a-Sb₄₄P₅Te₂₄Se₂₇ | r²SCAN with HSE06's shift (remark: a learned potential made the glass) | n (λ = 1550 nm) 4.369